one Zr atom on free-standing monolayer 1H-MoSe2 with one Se vacancy in the upper face, where it lands from above by r2SCAN+rVV10 (remark: this method missed its lab check) -> signed height from the midplane of the layer, positive above 2.00 Å
one S atom on free-standing monolayer h-BN with a 21.8° tilt boundary of pentagons and heptagons, with B-B bonds, the relaxed defect's two sides differ, and one is called the upper, at the transition state for passing through by r2SCAN+rVV10 (remark: bonds of the sheet break open) -> z coordinate above the sheet's mid-plane 0.22 Å, atoms-in-molecules (Bader) charge of the sulfur atom -1.36 e, magnetic moment on S within the projector augmented-wave sphere 0.00 Bohr magnetons, shortest distance between the guest S and the B atoms of the sheet 1.80 Å, maximum atomic displacement in the sheet 2.36 Å, sheet deformation energy 8.51 eV
one Ga atom on free-standing monolayer 1H-TaS2 with O in place of one S of the upper face, where it lands from above by rev-vdW-DF2 (remark: the same calculation in r2SCAN+rVV10 missed its lab check) -> signed height from the midplane of the layer, positive above 3.11 Å
one Ne atom on free-standing monolayer 1H-MoS2 with two neighbouring S vacancies in the upper face, in its physisorption well on the upper side by r2SCAN+rVV10 -> z coordinate above the sheet's mid-plane 3.62 Å, lateral separation from the defect centre 1.70 Å, atoms-in-molecules (Bader) charge of the neon atom -0.02 e, shortest distance between the guest Ne and the Mo atoms of the sheet 3.95 Å, shortest distance between the guest Ne and the S atoms of the sheet 3.57 Å, maximum atomic displacement in the sheet 0.00 Å
one B guest atom on free-standing monolayer 1H-MoS2 in which one S of the top face is swapped for O, where it lands from below by r2SCAN+rVV10 (remark: bonds of the sheet break open) -> z coordinate above the sheet's mid-plane -1.55 Å, atoms-in-molecules (Bader) charge of the boron atom 1.19 e, magnetic moment on B within the projector augmented-wave sphere 0.03 Bohr magnetons, shortest distance between the guest B and the S atoms of the sheet 1.84 Å, shortest distance between the guest B and the Mo atoms of the sheet 2.12 Å, maximum atomic displacement in the sheet 0.63 Å
single Cs atom on suspended single-layer 1T-ZrS2 with one V_S in the top face, where it lands from above by r2SCAN+rVV10 (remark: this method missed its lab check) -> signed height from the midplane of the layer, positive above 3.32 Å
single Sc atom on a suspended 1T-PtSe2 monolayer containing a single Pt vacancy, at the transition state for passing through by r2SCAN+rVV10 -> signed height from the midplane of the layer, positive above -1.39 Å, electrons lost by Sc according to Bader charge analysis 1.68 e, Hirshfeld-partitioned spin magnetization on Sc 0.07 Bohr magnetons, N↑ − N↓ 1 Bohr magnetons, minimum Sc–Se separation 2.52 Å, minimum Sc–Pt separation 2.65 Å
V adatom on free-standing 1L 1H-MoTe2 with one top-face Te atom exchanged for O, at its deepest site by r2SCAN+rVV10 -> signed height from the midplane of the layer, positive above 0.00 Å, electrons lost by V according to Bader charge analysis 1.08 e, Hirshfeld-partitioned spin magnetization on V 0.75 Bohr magnetons, N↑ − N↓ 1 Bohr magnetons, minimum V–O separation 2.10 Å, minimum V–Mo separation 2.47 Å